Calculations on Ag1 Al3 Cu1(112̄0) (space group P3̄m1) (8.4 Å thick) with optPBE-vdW yield a work function Φ of 4.56 eV. Calculations on a neutral Cu antisite on the Ni site (next to 7 Cu, 4 Ni and 1 Ta) in Cu5 Ni6 Ta1 (space group P2/m) (24-atom simulation cell, with respect to the elemental phases) with HSE06 hybrid DFT (remark: doubtful: it includes the strain energy of another functional's geometry) yield a formation enthalpy of 0.05 eV. With PET-OMAD-S+D3(BJ) (machine-learned potential), we obtain for a neutral As-on-Al antisite (site 2 of 2) in In3AlAs4 (space group Pm) (32-atom cell, from the pure elements) a formation enthalpy of 1.97 eV. Calculations on the (100) surface of D022 VPt3 (space group I4/mmm) (5.8 Å film) with vdW-DF-cx yield a magnetic moment of 0.35 μB/atom. Calculations on Ba1 I6 In1 Sr1 Tl1 (space group R3) with r2SCAN meta-GGA yield an E_form of -1.58 eV/atom. Calculations on a neutral S antisite on the Se site in Pt1 S3 Se1 Sn1 (space group C2/m) (48 atoms per supercell) with vdW-DF-cx yield a calculated largest spacing between adjacent energy levels near the Fermi level of 0.685 eV and a calculated energy of the lowest unoccupied state relative to the highest occupied state of 0.685 eV. With r2SCAN meta-GGA, we obtain for Al4 Co5 Cr1 (space group P4/mmm) a density of states N(E) averaged over approximately EF ± 0.2 eV of 0.387 states/eV per atom, a spin polarisation in the vicinity of the Fermi level of 62.92 % and a largest local spin magnetic moment μ_spin of 1.637 Bohr magnetons. With LDA (VWN), we obtain for the (100) surface of Ir2Ni (space group Immm) (12.1 Å film) a density of states N(E) averaged over approximately EF ± 0.2 eV of 1.378 states/eV per atom. With DFT (PBEsol), we obtain for Sc4 Ti2 Zn7 (space group R3m) an E_form of -0.21 eV/atom. Calculations on a neutral Cd interstitial in ordered Mg₀.₅Cd₀.₅Se₀.₇₅Te₀.₂₅ (space group Cm) (32-atom simulation cell, with respect to the elemental phases) with PET-OMat-S (machine-learned potential) yield a formation enthalpy of 2.02 eV. With TASK, we obtain for a free-standing 2D crystal of ordered Hf₀.₅Zr₀.₂₅Ti₀.₂₅S₂ (space group Pm) (number of layers: 1) an E_vac − E_VBM of 6.70 eV. With DFT (PBEsol), we obtain for Eu incorporated on the Gd sublattice in Cu1 Gd1 O2 (space group P6₃/mmc) (substituted fraction x = 1/8) a unit cell dimension a of 3.597 Å, a cell length c of 11.24 Å, an average distance from the impurity site to the 6 nearest atoms of 2.342 Å and a relative change in volume per atom of 0.328 %. With HSE06 hybrid DFT, we obtain for W incorporated on the vanadium sublattice in tetragonal zircon BiVO₄ (25% W doping) a calculated largest spacing between adjacent energy levels near the Fermi level of 2.759 eV, a calculated energy of the lowest unoccupied state relative to the highest occupied state of 0.000 eV, a M_tot per cell of 1 Bohr magnetons and a largest local spin magnetic moment μ_spin of 0.416 Bohr magnetons. With HSE06 hybrid DFT, we obtain for N incorporated on the C sublattice in As1 C2 Hf4 Te1 (space group P6̄m2) (substituted fraction x = 1/8) a density of states N(E) averaged over approximately EF ± 0.4 eV of 0.207 states/eV per atom. Calculations on In incorporated on the Mg sublattice in Mg1 Ti1 Zn1 (space group P4/nmm) (substituted fraction x = 1/8) with r2SCAN meta-GGA yield a density of states N(E) averaged over approximately EF ± 0.4 eV of 0.686 states/eV per atom. With r2SCAN+rVV10, we obtain for Ni6 Sc2 Si1(001) (space group C2/m) (10.7 Å thick) a work function Φ of 4.70 eV. With HISS, we obtain for the (001) surface of LaIrGe2 (space group Cmcm) (8.7 Å film) a density of states N(E) averaged over approximately EF ± 0.2 eV of 0.448 states/eV per atom. Calculations on Al1 Ga5 N3 Sb3(010) (space group Cm) (16.7 Å thick) with HSE06 hybrid DFT yield a calculated VBM–CBM gap of 1.15 eV. With GFN1-xTB (tight binding), we obtain for C1 Ge3 Si8 (space group Cm) a density of states N(E) averaged over approximately EF ± 0.4 eV of 0.114 states/eV per atom. Calculations on a neutral vacant P site (next to 2 Ga and 2 In) in ordered In₀.₇₅Ga₀.₂₅P₀.₅As₀.₅ (space group P4̄m2) (32 atoms per supercell) with HSE06 hybrid DFT yield a calculated largest spacing between adjacent energy levels near the Fermi level of 0.520 eV and a calculated energy of the lowest unoccupied state relative to the highest occupied state of 0.000 eV. Calculations on Ge1 In2 Pb1 Te2 (space group Cm) with DFT-LDA (remark: doubtful: it includes the strain energy of another functional's geometry) yield a mixing energy relative to InGeTe and InPbTe in the R3̄m structure of -1.872 meV/atom. With DFT-LDA, we obtain for Al2 As1 Ga1 In3 P5 (space group Cm) (remark: doubtful: it includes the strain energy of another functional's geometry) a mixing energy relative to In₃GaAl₂As₆ and In₃GaAl₂P₆ in the Cm structure of 7.311 meV/atom. With AM05, we obtain for Mo10 Ta4 Ti1 W1 (space group Cmmm) a density of states N(E) averaged over approximately EF ± 0.4 eV of 0.606 states/eV per atom. With optB86b-vdW, we obtain for Ga1 In2 N3(101̄0) (space group P3̄m1) (8.3 Å thick) (remark: doubtful: it includes the strain energy of another functional's geometry) a surface energy of 2.04 J m⁻².